Calculated properties

| Formula | Space group | Functional | Result |
|---|---|---|---|
| WAs14O24 | P1 | a calculation of effective masses (r2SCAN on HSE06's structure, without spin-orbit coupling) | electrons' distance to the next band at their edge 0.37 eV; holes' least distance to the next band, among the states near their edge 0.01 eV; distance from the holes' edge to the other spin's 0.00 eV; holes' distance to the next band at their edge 0.04 eV |
| YMo2SbO9 | C2/c | r2SCAN+rVV10 | electrons' distance to the next band at their edge 0.24 eV; holes' least distance to the next band, among the states near their edge 0.00 eV; hole mass in the lightest direction 8.04 mₑ; hole mass in the heaviest direction 35.32 mₑ; distance from the holes' edge to the other spin's 0.00 eV; holes' distance to the next band at their edge 0.05 eV |
| cubic In2O3 | - | r²SCAN | electrons' distance to the next band at their edge 4.43 eV; holes' least distance to the next band, among the states near their edge 0.00 eV; hole mass in the lightest direction 5.52 mₑ; hole mass in the heaviest direction 5.52 mₑ; distance from the holes' edge to the other spin's 0.00 eV; holes' distance to the next band at their edge 0.01 eV |